{"formula": "In-Ga-Zn oxide (amorphous, 3:2:1 metal atomic ratio)", "case": "Ga atom (bonded to 4 O; 3.42 Å from the defect) at an O vacancy holding one H (charge +1; as H on metal; the missing O was bonded to 1 In, 2 Ga and 1 Zn; nearest metals Ga at 1.8 Å, In at 2.0 Å, Ga at 2.6 Å, Zn at 3.1 Å and Ga at 3.2 Å)", "xc": "LAK on r²SCAN geometries", "remark": "such values missed their lab check; a learned potential made the glass; the sign means little, as η is near 1", "⁷¹Ga QCC (C_Q) [MHz]": -10.5}
{"formula": "ordered Mg₀.₅Zn₀.₅Se", "sg": "P4̄m2, No. 115", "case": "Pt-on-Zn substitution, ordered alloy, chemical potentials referenced to the elemental phases", "xc": "HSE06", "remark": "a hybrid suits this metal reservoir poorly; not checked against measurements", "formation energy (EF = Eg/2) [eV]": 2.80, "defect charge state q (EF at midgap) [e]": 0.00, "E_form at the VBM (q = +1) [eV]": 2.12, "E_form at the VBM (q = 0) [eV]": 2.80, "E_form at the VBM (q = -1) [eV]": 4.59, "E_form at the VBM (q = -2) [eV]": 7.14}